Calculated properties

We ran B2GP-PLYP-D3(BJ)//ωB97X-D3(BJ) on the gas-phase dissociative electron attachment e⁻ + CrCpF → CrF⁻ + Cp (remark: not checked against measurements) and found that its thermochemical threshold at 0 K is 2.42 eV. We ran ωB97X-D3(BJ) on gas-phase [Co(tmeda)Cl2] + Cl ⟶ [Co(CH3N(CH3)CH2CHN(CH3)CH3)Cl2] + HCl (tmeda: tetramethylethylenediamine) (remark: spin-contaminated) and found that its ΔS of reaction at 1 bar and 298 K is 40.1 J/(mol K) and its zero-point energy difference (products minus reactants) is -18.4 kJ mol⁻¹.